Relaxed structures from a DFT study of In on P's site near the interface of Al2O3 on In-terminated InP(001)

They can include metastable forms and reference structures, such as a clean host or a free molecule. Learned potentials proposed many of the starting structures, and made any amorphous part.

A periodic cell (Al58H2In57O98P47, charge -2), relaxed in r2SCAN:
262
Lattice="11.8136 0 0 0 11.8136 0 0.3338 0.4991 31.6408" pbc="T T T"
In 0.52 0.102 0.059
In 8.96 3.062 0.119
O 7.904 10.844 0.1
In 11.47 6.358 0.188
In 2.764 3.317 0.281
In 6.073 0.035 0.431
In 2.927 9.099 0.989
In 8.93 9.243 0.972
P 4.593 4.784 1.483
P 10.196 4.68 1.628
P 7.414 1.784 1.692
P 1.497 1.679 1.789
P 1.347 7.444 1.831
P 7.277 7.518 1.761
P 10.647 10.808 1.881
P 4.534 10.657 2.029
In 11.748 3.225 3.103
In 5.891 3.29 3.147
In 8.957 0.325 3.233
In 3.133 6.066 3.177
In 8.82 6.135 3.258
In 0.043 9.119 3.335
In 2.966 0.373 3.398
In 5.987 9.042 3.396
P 10.348 1.785 4.748
In 1.541 4.587 4.726
P 10.293 7.655 4.738
P 7.506 10.605 4.707
P 4.602 1.745 4.766
P 7.375 4.66 4.752
P 4.442 7.634 4.777
P 1.553 10.582 4.81
In 6.029 0.228 6.198
In 11.849 0.294 6.202
In 8.902 3.236 6.241
In 5.919 6.146 6.234
In 11.856 6.22 6.203
In 8.899 9.134 6.228
In 3.073 3.125 6.304
In 3.006 9.108 6.287
P 7.446 1.73 7.734
P 10.36 4.725 7.735
P 7.422 7.638 7.708
P 4.512 10.605 7.723
P 10.393 10.601 7.709
P 1.547 1.655 7.777
P 4.525 4.657 7.781
P 1.496 7.687 7.777
In 11.861 3.206 9.137
In 2.995 6.153 9.15
In 3.002 0.201 9.229
In 8.928 0.254 9.182
In 6 3.214 9.225
In 8.892 6.167 9.192
In 5.956 9.106 9.183
In 11.858 9.158 9.217
P 1.505 4.699 10.65
P 4.486 1.729 10.675
P 10.412 1.723 10.677
P 7.456 4.701 10.719
P 4.49 7.601 10.669
P 10.388 7.637 10.683
P 1.506 10.589 10.743
P 7.446 10.579 10.668
In 5.992 0.274 12.117
In 2.986 3.224 12.088
In 8.957 3.224 12.123
In 2.97 9.042 12.097
In 8.906 9.095 12.135
In 11.851 0.257 12.196
In 5.974 6.163 12.172
In 11.858 6.152 12.152
P 4.47 10.545 13.493
P 1.505 1.808 13.622
P 7.47 1.776 13.594
P 4.47 4.662 13.611
P 10.412 4.659 13.67
P 1.511 7.631 13.664
P 7.495 7.601 13.676
P 10.339 10.565 13.655
In 3.033 0.253 14.901
In 5.989 9.18 14.98
In 8.912 0.311 15.09
In 5.941 3.183 15.071
In 2.994 6.115 15.07
In 11.761 9.032 15.129
In 11.846 3.205 15.2
In 8.949 6.082 15.182
P 1.41 10.747 16.373
P 4.635 1.474 16.452
P 4.609 7.59 16.453
P 7.277 10.774 16.488
P 1.562 4.705 16.625
P 10.404 1.657 16.687
P 7.423 4.575 16.651
P 10.487 7.451 16.762
In 2.968 9.126 17.441
In 8.816 9.125 17.546
In 3.036 2.928 17.652
In 6.317 6.436 17.961
In 0.322 0.418 18.187
In 8.835 3.001 18.18
In 6.031 0.353 18.444
O 1.489 7.95 18.356
In 0.452 6.169 18.463
O 7.295 8.107 18.608
O 1.501 2.015 18.787
O 7.763 1.405 19.143
O 4.424 3.302 19.155
H 9.585 4.081 19.308
O 2.648 10.155 19.305
O 8.595 10.247 19.367
O 3.338 5.969 19.663
Al 1.289 9.002 19.733
O 4.293 0.669 19.752
O 5.599 10.229 19.813
O 0.666 4.585 19.911
Al 7.112 9.296 19.92
Al 4.566 4.81 19.992
O 6.04 5.814 19.965
O 11.389 9.33 19.976
O 11.523 11.774 20.118
Al 1.084 2.907 20.234
Al 10.075 10.656 20.326
Al 3.951 10.834 20.318
O 11.692 6.932 20.623
Al 4.342 2.217 20.738
Al 7.922 1.407 20.95
O 11.366 2.458 20.991
O 6.21 2.163 21.118
Al 3.038 6.789 21.136
O 2.227 8.313 21.084
O 2.558 2.915 21.223
O 9.489 0.445 21.33
Al 0.394 5.48 21.396
O 7.118 8.226 21.381
Al 6.155 6.707 21.533
Al 10.929 8.327 21.487
O 4.71 4.001 21.582
O 9.536 9.538 21.603
O 8.486 3.049 21.693
Al 11.333 0.797 21.808
O 3.152 10.626 21.981
Al 10.213 3.245 22.125
Al 6.646 3.662 22.12
O 2.062 5.631 22.129
O 4.491 6.891 22.127
O 7.256 11.932 22.119
O 4.229 1.15 22.334
O 10.87 4.874 22.397
O 1.206 0.887 22.54
O 6.864 5.427 22.546
Al 3.017 4.056 22.584
O 9.822 7.374 22.617
Al 2.122 9.237 22.613
Al 8.432 8.557 22.67
O 0.303 9.047 22.664
Al 5.904 1.046 22.799
Al 8.905 11.504 23.001
Al 2.813 12.105 22.995
O 10.8 11.45 23.206
O 10.93 2.269 23.425
O 6.436 2.656 23.563
Al 10.183 6.012 23.646
O 1.559 3.704 23.752
O 2.84 8.086 23.773
O 8.496 9.97 23.847
O 4.098 4.721 23.868
Al 0.996 2.014 23.955
Al 3.766 6.54 23.978
O 7.572 7.69 24.007
Al 11.73 10.209 23.972
O 8.76 1.106 24.133
Al 7.144 6.012 24.247
O 1.75 10.324 24.22
O 8.862 5.178 24.424
O 2.742 1.21 24.535
O 6.091 0.406 24.561
O 11.665 6.339 24.582
Al 7.257 1.717 24.791
O 5.279 6.843 24.827
Al 1.124 5.082 24.864
Al 10.23 1.62 25.089
Al 2.36 8.962 25.24
Al 8.13 8.939 25.278
O 12.017 1.394 25.398
Al 4.986 4.492 25.374
O 6.717 4.737 25.402
O 2.556 5.943 25.369
O 10.952 9.545 25.397
O 6.319 9.551 25.549
O 9.411 7.568 25.735
O 10.163 3.309 25.95
Al 8.46 4.115 25.875
Al 11.324 7.746 25.869
Al 5.37 8.155 26.037
Al 6.035 11.219 26.038
Al 3.645 1.357 26.061
O 4.578 2.912 26.109
O 7.772 2.486 26.224
O 3.692 8.731 26.343
O 1 4.251 26.437
O 1.204 8.296 26.361
O 9.681 0.443 26.46
O 4.516 11.768 26.714
O 8.546 9.711 26.87
Al 10.228 10.504 26.877
Al 0.712 0.955 26.993
O 4.46 5.291 26.971
Al 2.581 5.061 27.14
Al 11.366 3.576 27.238
O 11.068 6.516 27.193
Al 9.302 6.632 27.228
O 6.542 7.429 27.197
O 12.035 11.147 27.219
O 2.352 1.417 27.298
O 8.618 5.036 27.406
O 6.894 12.072 27.373
Al 8.386 1.264 27.576
Al 2.564 8.057 27.734
Al 4.786 3.609 27.877
O 11.481 1.97 28.013
O 1.886 6.402 28.096
Al 5.54 6.304 28.235
Al 7.617 8.851 28.231
O 3.051 3.767 28.346
O 10.774 9.415 28.394
O 4.131 7.508 28.504
O 6.024 9.668 28.548
Al 5.361 12.12 28.527
O 4.862 2.033 28.592
O 6.135 4.6 28.597
Al 12.048 6.12 28.578
O 8.812 7.473 28.635
O 8.532 2.658 28.717
O 11.648 4.411 28.812
O 1.977 9.493 28.816
Al 0.382 10.344 28.762
Al 3.04 1.899 28.941
Al 7.865 4.238 28.871
O 9.197 12.112 29.012
O 3.666 11.912 29.311
Al 10.645 1.211 29.416
Al 5.149 8.532 29.536
Al 9.968 8.408 29.669
O 8.421 9.542 29.72
O 11.43 7.118 29.805
O 6.131 7.091 29.865
Al 3.007 10.465 29.941
O 11.766 11.687 29.876
Al 8.041 11.208 30
O 6.433 11.999 30.001
O 1.685 2.12 30.087
Al 0.552 3.482 30.189
O 8.142 4.842 30.53
O 10.881 2.48 30.703
O 4.158 9.343 30.685
H 4.198 2.966 30.84
O 1.285 4.73 31.181
O 10.343 8.502 31.407
O 2.079 10.79 31.372
In 6.829 6.202 31.599

A periodic cell (Al58H2In57O98P47, charge -1, net moment 1 μB), relaxed in r2SCAN:
262
Lattice="11.8136 0 0 0 11.8136 0 0.3338 0.4991 31.6408" pbc="T T T"
In 0.523 0.094 0.053
In 8.95 3.028 0.086
O 7.901 10.838 0.1
In 2.758 3.289 0.246
In 11.491 6.323 0.175
In 6.064 0.023 0.42
In 8.933 9.232 0.943
In 2.928 9.072 0.996
P 4.624 4.75 1.431
P 10.171 4.665 1.602
P 7.418 1.759 1.688
P 1.489 1.681 1.786
P 7.29 7.514 1.767
P 1.37 7.389 1.859
P 10.657 10.773 1.881
P 4.526 10.656 2.031
In 11.705 3.216 3.062
In 5.909 3.285 3.121
In 3.252 6.04 3.139
In 8.962 0.301 3.216
In 8.83 6.12 3.253
In 0.055 9.086 3.334
In 2.945 0.362 3.385
In 5.993 9.049 3.381
In 1.525 4.626 4.64
P 4.543 1.798 4.749
P 10.338 1.782 4.731
P 7.372 4.656 4.743
P 7.501 10.609 4.712
P 4.454 7.637 4.772
P 10.34 7.596 4.756
P 1.546 10.574 4.805
In 5.994 0.249 6.189
In 11.841 0.296 6.18
In 8.883 3.219 6.227
In 5.95 6.171 6.225
In 8.923 9.126 6.22
In 11.832 6.153 6.322
In 2.999 9.104 6.276
In 3.123 3.204 6.375
P 1.531 1.71 7.729
P 7.428 1.728 7.724
P 7.43 7.66 7.707
P 4.496 10.611 7.707
P 10.396 10.612 7.698
P 4.554 4.72 7.806
P 10.312 4.687 7.77
P 1.502 7.679 7.775
In 2.998 0.238 9.2
In 8.918 0.254 9.179
In 6.003 3.212 9.237
In 11.85 3.205 9.171
In 2.994 6.18 9.193
In 8.877 6.189 9.212
In 5.953 9.127 9.182
In 11.85 9.162 9.213
P 4.475 1.74 10.668
P 10.397 1.72 10.678
P 1.501 4.706 10.655
P 7.445 4.712 10.72
P 4.495 7.628 10.676
P 10.389 7.647 10.682
P 1.505 10.616 10.707
P 7.442 10.59 10.666
In 5.986 0.284 12.12
In 2.982 3.232 12.102
In 8.952 3.234 12.131
In 2.965 9.076 12.094
In 8.903 9.106 12.142
In 11.847 0.259 12.198
In 5.968 6.176 12.186
In 11.855 6.164 12.165
P 4.468 10.561 13.494
P 1.499 1.812 13.619
P 7.464 1.785 13.591
P 4.466 4.673 13.612
P 10.409 4.668 13.669
P 7.494 7.611 13.676
P 1.512 7.653 13.653
P 10.339 10.573 13.653
In 3.031 0.266 14.911
In 5.987 9.192 14.985
In 8.91 0.321 15.093
In 5.938 3.193 15.08
In 2.99 6.132 15.071
In 11.76 9.042 15.136
In 11.843 3.213 15.206
In 8.948 6.092 15.19
P 1.411 10.754 16.374
P 4.635 1.483 16.454
P 4.608 7.599 16.451
P 7.277 10.782 16.488
P 1.562 4.715 16.621
P 10.403 1.664 16.686
P 7.423 4.584 16.652
P 10.489 7.46 16.761
In 2.968 9.133 17.447
In 8.815 9.131 17.55
In 3.036 2.938 17.655
In 6.314 6.443 17.965
In 0.322 0.424 18.191
In 8.834 3.006 18.187
O 1.487 7.959 18.356
In 6.032 0.357 18.455
In 0.461 6.173 18.474
O 7.291 8.116 18.607
O 1.499 2.023 18.782
O 7.766 1.406 19.145
O 4.427 3.307 19.153
H 9.587 4.089 19.307
O 2.648 10.16 19.307
O 8.596 10.251 19.368
O 3.338 5.973 19.663
Al 1.289 9.007 19.738
O 4.292 0.674 19.751
O 5.601 10.238 19.812
O 0.669 4.587 19.913
Al 7.112 9.3 19.924
Al 4.566 4.813 19.994
O 6.04 5.818 19.965
O 11.389 9.333 19.979
O 11.523 11.777 20.117
Al 1.085 2.908 20.236
Al 10.075 10.659 20.329
Al 3.951 10.839 20.321
O 11.694 6.933 20.623
Al 4.344 2.22 20.739
Al 7.925 1.407 20.954
O 11.367 2.46 20.992
O 6.213 2.162 21.119
Al 3.04 6.791 21.137
O 2.23 8.316 21.086
O 2.56 2.916 21.222
O 9.492 0.445 21.334
Al 0.397 5.482 21.399
O 7.118 8.229 21.383
Al 6.157 6.708 21.535
Al 10.929 8.329 21.489
O 4.713 4.002 21.581
O 9.535 9.542 21.607
O 8.489 3.05 21.694
Al 11.334 0.799 21.812
O 3.153 10.627 21.984
Al 10.215 3.247 22.127
Al 6.649 3.662 22.12
O 2.065 5.633 22.131
O 4.493 6.89 22.129
O 7.258 11.932 22.122
O 4.231 1.153 22.334
O 10.873 4.875 22.399
O 1.208 0.888 22.541
O 6.867 5.427 22.546
Al 3.019 4.056 22.584
O 9.823 7.375 22.619
Al 2.124 9.237 22.617
Al 8.432 8.558 22.674
O 0.305 9.047 22.666
Al 5.907 1.048 22.8
Al 8.907 11.502 23.004
Al 2.817 12.108 22.995
O 10.802 11.451 23.212
O 10.931 2.268 23.426
O 6.44 2.657 23.565
Al 10.186 6.013 23.646
O 1.561 3.703 23.752
O 2.843 8.084 23.777
O 4.1 4.719 23.868
O 8.498 9.969 23.854
Al 0.998 2.015 23.955
Al 3.769 6.537 23.975
O 7.573 7.689 24.011
Al 11.732 10.208 23.974
O 8.76 1.104 24.139
Al 7.15 6.009 24.246
O 1.75 10.32 24.226
O 8.867 5.176 24.426
O 2.745 1.207 24.537
O 6.088 0.409 24.566
O 11.668 6.34 24.583
Al 7.257 1.719 24.795
O 5.281 6.836 24.831
Al 1.128 5.081 24.863
Al 10.232 1.615 25.087
Al 2.363 8.958 25.244
Al 8.133 8.937 25.282
O 12.019 1.396 25.4
Al 4.989 4.495 25.374
O 6.722 4.736 25.404
O 2.56 5.938 25.372
O 10.955 9.543 25.401
O 6.322 9.55 25.555
O 9.413 7.567 25.739
Al 8.462 4.112 25.874
Al 11.327 7.745 25.868
O 10.162 3.303 25.954
Al 5.375 8.151 26.033
Al 6.039 11.218 26.039
Al 3.651 1.355 26.059
O 4.58 2.914 26.113
O 7.771 2.484 26.233
O 3.696 8.724 26.349
O 1.003 4.249 26.439
O 1.207 8.294 26.369
O 9.686 0.442 26.467
O 4.522 11.767 26.723
O 8.55 9.706 26.88
Al 10.23 10.5 26.877
Al 0.719 0.949 26.988
O 4.464 5.289 26.977
Al 2.586 5.056 27.137
Al 11.37 3.569 27.234
O 11.069 6.512 27.192
Al 9.304 6.628 27.227
O 6.542 7.431 27.206
O 12.038 11.145 27.222
O 2.358 1.411 27.3
O 8.62 5.032 27.407
O 6.899 12.067 27.379
Al 8.388 1.263 27.578
Al 2.57 8.051 27.736
Al 4.788 3.606 27.878
O 11.495 1.966 28.02
O 1.894 6.395 28.097
Al 5.539 6.302 28.235
Al 7.622 8.843 28.237
O 3.052 3.763 28.352
O 10.781 9.409 28.399
O 4.133 7.505 28.518
Al 5.362 12.116 28.524
O 4.864 2.03 28.598
O 6.134 4.598 28.606
Al 12.055 6.113 28.567
O 8.818 7.463 28.641
O 6.036 9.67 28.569
O 8.534 2.653 28.734
O 11.646 4.407 28.812
O 1.984 9.488 28.827
Al 0.391 10.334 28.757
Al 3.045 1.891 28.938
Al 7.864 4.235 28.865
O 9.2 12.104 29.016
O 3.666 11.908 29.324
Al 10.653 1.196 29.409
Al 5.153 8.531 29.542
Al 9.981 8.395 29.668
O 8.433 9.53 29.735
O 11.449 7.11 29.802
O 6.139 7.093 29.87
O 11.777 11.678 29.878
Al 3.01 10.459 29.952
Al 8.04 11.199 29.994
O 6.435 11.997 30.002
O 1.701 2.121 30.104
Al 0.551 3.475 30.178
O 8.146 4.84 30.529
O 10.889 2.462 30.704
O 4.163 9.338 30.7
H 4.226 2.929 30.855
O 1.28 4.721 31.182
O 10.352 8.468 31.413
O 2.083 10.775 31.394
In 6.862 6.217 31.585

A periodic cell (Al58H2In57O98P47), relaxed in r2SCAN:
262
Lattice="11.8136 0 0 0 11.8136 0 0.3338 0.4991 31.6408" pbc="T T T"
In 8.926 2.976 0.03
In 0.533 0.071 0.053
O 7.895 10.832 0.103
In 2.752 3.254 0.205
In 11.498 6.273 0.167
In 6.046 11.814 0.412
In 8.934 9.218 0.912
In 2.921 9.013 1.014
P 4.655 4.715 1.378
P 10.117 4.643 1.562
P 7.419 1.729 1.675
P 1.487 1.675 1.781
P 7.297 7.513 1.77
P 1.374 7.307 1.926
P 10.663 10.742 1.877
P 4.507 10.639 2.03
In 11.649 3.202 2.988
In 5.935 3.277 3.09
In 3.4 6.016 3.117
In 8.969 0.285 3.197
In 8.834 6.112 3.245
In 0.053 9.067 3.341
In 2.927 0.345 3.375
In 5.998 9.058 3.369
In 1.474 4.686 4.517
P 4.505 1.839 4.718
P 10.333 1.792 4.709
P 7.367 4.657 4.732
P 7.496 10.618 4.71
P 4.467 7.645 4.781
P 10.36 7.561 4.768
P 1.536 10.57 4.802
In 5.972 0.27 6.182
In 11.838 0.312 6.158
In 8.871 3.217 6.214
In 5.992 6.202 6.223
In 8.94 9.136 6.217
In 2.984 9.106 6.276
In 3.207 3.281 6.393
In 11.815 6.107 6.382
P 7.415 1.738 7.711
P 1.527 1.801 7.651
P 7.44 7.695 7.709
P 4.48 10.627 7.688
P 10.402 10.639 7.685
P 10.274 4.676 7.788
P 4.579 4.791 7.823
P 1.491 7.676 7.766
In 2.993 0.294 9.159
In 8.912 0.268 9.175
In 6.008 3.222 9.244
In 11.844 3.224 9.183
In 2.983 6.215 9.223
In 8.868 6.219 9.228
In 5.946 9.157 9.183
In 11.842 9.18 9.208
P 10.392 1.732 10.669
P 4.465 1.762 10.655
P 1.496 4.722 10.656
P 7.437 4.733 10.717
P 4.495 7.66 10.677
P 10.39 7.669 10.681
P 7.438 10.61 10.661
P 1.504 10.66 10.665
In 5.979 0.304 12.12
In 2.977 3.249 12.111
In 8.948 3.252 12.132
In 2.959 9.12 12.083
In 8.898 9.125 12.146
In 11.843 0.274 12.195
In 5.96 6.197 12.195
In 11.852 6.184 12.174
P 4.464 10.585 13.491
P 1.493 1.825 13.614
P 7.458 1.803 13.584
P 4.461 4.69 13.61
P 1.512 7.683 13.638
P 10.338 10.591 13.647
P 10.405 4.685 13.665
P 7.491 7.628 13.672
In 3.027 0.284 14.917
In 5.981 9.209 14.986
In 8.905 0.337 15.093
In 5.934 3.209 15.085
In 2.984 6.156 15.069
In 11.756 9.058 15.139
In 11.837 3.227 15.209
In 8.945 6.109 15.196
P 4.606 7.614 16.448
P 1.41 10.766 16.372
P 4.635 1.496 16.454
P 7.276 10.795 16.485
P 1.56 4.73 16.615
P 10.399 1.677 16.684
P 7.423 4.596 16.651
P 10.49 7.474 16.758
In 2.966 9.144 17.452
In 8.812 9.14 17.552
In 3.034 2.95 17.658
In 6.309 6.451 17.969
In 0.319 0.43 18.192
In 8.83 3.012 18.194
O 1.483 7.969 18.354
In 6.031 0.361 18.465
In 0.469 6.179 18.483
O 7.286 8.125 18.604
O 1.494 2.032 18.776
O 7.767 1.409 19.148
O 4.428 3.31 19.152
H 9.582 4.1 19.309
O 2.645 10.166 19.31
O 8.594 10.254 19.37
O 3.333 5.974 19.663
Al 1.288 9.011 19.743
O 4.289 0.677 19.751
O 5.602 10.244 19.813
O 0.668 4.587 19.913
Al 7.111 9.303 19.928
Al 4.564 4.816 19.996
O 6.037 5.823 19.964
O 11.386 9.334 19.983
O 11.521 11.779 20.115
Al 1.084 2.909 20.237
Al 10.073 10.659 20.331
Al 3.949 10.842 20.325
O 11.695 6.934 20.623
Al 4.343 2.222 20.741
Al 7.926 1.406 20.959
O 11.368 2.459 20.996
O 6.212 2.161 21.122
Al 3.038 6.791 21.14
O 2.23 8.316 21.088
O 2.559 2.915 21.221
O 9.492 0.444 21.339
Al 0.397 5.482 21.401
O 7.117 8.23 21.386
Al 6.157 6.709 21.538
Al 10.927 8.329 21.491
O 4.712 4.002 21.582
O 9.533 9.543 21.61
O 8.489 3.049 21.698
Al 11.333 0.798 21.813
O 3.153 10.625 21.988
Al 10.215 3.246 22.13
Al 6.65 3.661 22.123
O 2.064 5.631 22.134
O 4.492 6.886 22.132
O 7.258 11.932 22.129
O 4.23 1.154 22.335
O 10.874 4.874 22.4
O 1.207 0.886 22.544
O 6.868 5.426 22.547
Al 3.019 4.053 22.584
O 9.823 7.374 22.621
Al 2.125 9.234 22.621
Al 8.431 8.558 22.677
O 0.304 9.045 22.668
Al 5.905 1.048 22.803
Al 8.906 11.499 23.008
Al 2.817 12.107 22.995
O 10.802 11.452 23.22
O 10.93 2.268 23.431
O 6.439 2.657 23.57
Al 10.187 6.011 23.646
O 1.562 3.699 23.754
O 2.844 8.078 23.781
O 4.1 4.712 23.871
O 8.499 9.967 23.861
Al 0.995 2.013 23.954
Al 3.771 6.532 23.977
O 7.573 7.686 24.016
Al 11.732 10.204 23.976
O 8.757 1.099 24.149
Al 7.151 6.006 24.247
O 1.749 10.313 24.233
O 8.87 5.173 24.43
O 2.746 1.198 24.542
O 6.083 0.411 24.575
O 11.668 6.337 24.587
Al 7.255 1.719 24.801
O 5.283 6.83 24.833
Al 1.128 5.078 24.862
Al 10.233 1.608 25.088
Al 2.363 8.951 25.248
Al 8.136 8.933 25.287
O 12.02 1.395 25.403
Al 4.992 4.481 25.372
O 6.723 4.731 25.406
O 2.561 5.933 25.376
O 10.956 9.538 25.405
O 6.326 9.546 25.565
O 9.412 7.565 25.745
Al 8.462 4.107 25.872
Al 11.328 7.74 25.869
O 10.159 3.292 25.962
Al 5.378 8.146 26.031
Al 6.044 11.215 26.043
Al 3.657 1.342 26.058
O 4.582 2.902 26.12
O 7.768 2.48 26.245
O 1.004 4.243 26.44
O 1.208 8.289 26.378
O 3.699 8.713 26.355
O 9.689 0.438 26.478
O 4.527 11.757 26.738
O 8.552 9.698 26.892
Al 10.23 10.492 26.877
Al 0.725 0.938 26.983
O 4.464 5.276 26.979
Al 2.588 5.047 27.132
Al 11.375 3.557 27.23
O 11.068 6.505 27.193
Al 9.304 6.62 27.228
O 6.54 7.429 27.215
O 12.039 11.136 27.224
O 2.364 1.394 27.304
O 8.617 5.025 27.408
O 6.902 12.058 27.39
Al 8.388 1.26 27.584
Al 2.575 8.039 27.736
Al 4.785 3.593 27.88
O 11.512 1.957 28.029
O 1.901 6.382 28.1
Al 5.534 6.292 28.232
Al 7.626 8.831 28.247
O 3.049 3.751 28.36
O 10.787 9.396 28.405
O 4.134 7.496 28.529
Al 5.359 12.102 28.525
O 4.861 2.017 28.608
O 6.127 4.59 28.613
Al 12.061 6.102 28.557
O 8.823 7.45 28.65
O 6.046 9.666 28.597
Al 0.403 10.315 28.75
O 8.524 2.646 28.758
O 11.643 4.397 28.812
O 1.993 9.473 28.839
Al 3.046 1.874 28.936
Al 7.856 4.231 28.855
O 9.205 12.096 29.025
O 3.663 11.893 29.347
Al 10.67 1.168 29.403
Al 5.154 8.52 29.551
Al 9.994 8.377 29.669
O 11.469 7.098 29.803
O 8.446 9.517 29.754
O 6.144 7.084 29.874
O 11.799 11.658 29.882
Al 3.01 10.439 29.974
Al 8.039 11.187 29.992
O 6.433 11.988 30.005
O 1.718 2.118 30.125
Al 0.548 3.459 30.166
O 8.147 4.839 30.52
O 10.897 2.435 30.701
O 4.163 9.313 30.723
H 4.266 2.896 30.874
O 1.271 4.704 31.187
O 10.361 8.43 31.422
O 2.08 10.732 31.427
In 6.9 6.23 31.572
